Computed values

Q: What does PBEsol give for ordered HgSe0.5S0.25Te0.25 (Pm, monoclinic)?
A: The average Hg-site bond length (4 nearest neighbors) is 2.674 Å.

Q: What does r2SCAN give for ordered HgSe0.25Te0.75 (Pm, monoclinic)?
A: The average Hg-site bond length (4 nearest neighbors) is 2.808 Å.

Q: What does r2SCAN give for AgHgInS3 (Cm, monoclinic)?
A: The average Hg-site bond length (4 nearest neighbors) is 2.573 Å.

Task: estimate the r2SCAN result for Hg6SSe2Te3 (Pm).
Answer: average Hg-site bond length (4 nearest neighbors) 2.747 Å

Q: What does PBEsol give for Hg3ZnSeTe3 (Cm)?
A: The average Hg-site bond length (4 nearest neighbors) is 2.771 Å.

Task: estimate the r2SCAN result for ordered Mg0.25Hg0.75Se0.25Te0.5S0.25 (Pm, monoclinic).
Answer: average Hg-site bond length (4 nearest neighbors) 2.734 Å